Calculated properties

- In2CS (11-20) (space group R3m), slab thickness = 3.8 Å: MACE-MPA-0 (machine-learned potential) surface energy 0.54 J m-2
- In3Al3SbP2As3 (space group P31m), (10-10) surface, 6.2 Å film: PBE (remark: doubtful: it includes the strain energy of another functional's geometry) surface energy 0.56 J m-2
- AlBP2 (100) (space group C2/m), slab thickness = 11.8 Å: PET-OMAD-S (machine-learned potential) surface energy 0.76 J m-2
- ZrTa (space group Cmmm), (010) surface, 9.5 Å film: r2SCAN+D3(BJ)-ATM+SOC surface energy 1.93 J m-2
- Sr2Ca2Bi2O (space group Imm2), (100) surface, 12.0 Å film: PBEsol surface energy 0.78 J m-2
- GaAlBAs3 (11-20) (space group P3m1), slab thickness = 9.6 Å: revPBE (remark: doubtful: it includes the strain energy of another functional's geometry) surface energy 0.32 J m-2
- AlSb (space group F-43m), (110) surface, 10.9 Å film: PET-OMat-S (machine-learned potential) surface energy 0.55 J m-2
- W3Mo2Si10 (100) (space group C2/m), slab thickness = 8.3 Å: LDA (VWN) (remark: doubtful: it includes the strain energy of another functional's geometry) surface energy 2.75 J m-2